Computed values

cubic MnFeGa2 [#225] by DFT (PBEsol) -> near-Fermi-level density of states (DOS, window half-width ≈ 0.2 eV) 1.054 states/eV per atom, mean Fermi velocity ⟨vF⟩ 2.121 10⁵ m/s, spin polarisation near the Fermi level -69.88 %, shear modulus (VRH average) 41.52 GPa, Young's modulus (Voigt–Reuss–Hill average) 115.1 GPa, elastic stiffness coefficient c11 182.1 GPa
cubic NaKTe [#216] by DFT (PBEsol) -> bulk elastic modulus 17 GPa
orthorhombic InBNAs [#38] by sX-LDA -> calculated band gap Eg 1.5 eV
orthorhombic RbMgAuSe2 [#67] by evGW0@r2SCAN -> calculated minimum direct energy gap 3.450 eV
hexagonal YTaN2 [#194], in the ScTaN2 lattice by DFT-LDA -> near-Fermi-level density of states (DOS, window half-width ≈ 0.2 eV) 0.035 states/eV per atom
triclinic ZnIn3AsTe4 [#1] by PBEsol+D3(BJ) -> directionally averaged hole effective mass (harmonic mean) 0.142 mₑ
Ba2PoTe [P4/mmm] by DFT (PBEsol) -> static dielectric constant κ 14
orthorhombic AlNbO4 (aluminum niobate) [#30], +2.4% [100] uniaxial strain by TM -> volume per atom 10 A^3/atom
tetragonal AgCdSn [#107] by DFT (PBEsol) (remark: doubtful) -> mean Fermi velocity ⟨vF⟩ 10.81 10⁵ m/s
cubic NiAu3Al8 [#221] by r2SCAN meta-GGA (remark: doubtful; without LO-TO splitting) -> maximum zone-center phonon frequency (no LO-TO splitting) 321 1/cm
orthorhombic Al5Sb3Te3 [#25] by AM05 -> electron band mass 0.20 mₑ
cubic LiTiPtIn [#216] by MS-B86bl -> volume per atom 16 A^3/atom
tetragonal VRhGa [#107] by MACE-MPA-0 (machine-learned potential) -> shear modulus (VRH average) 74.65 GPa, Young's modulus (Voigt–Reuss–Hill average) 192.8 GPa, elastic stiffness coefficient c11 264.6 GPa, elastic stiffness coefficient c12 87.33 GPa, elastic stiffness coefficient c13 120.1 GPa, elastic stiffness coefficient c33 203.8 GPa
triclinic Zn3As2O8 [#2] by MACE-MPA-0 (machine-learned potential) (remark: without LO-TO splitting) -> maximum zone-center phonon frequency (no LO-TO splitting) 815 1/cm
tetragonal MoPt2Zn [#123] by AM05 -> lowest zone-center optical phonon frequency (negative if imaginary) 94.86 1/cm
Ba2Zn3S5 [Cmmm] by MACE-MPA-0 (machine-learned potential) -> formation energy -1.1 eV atom⁻¹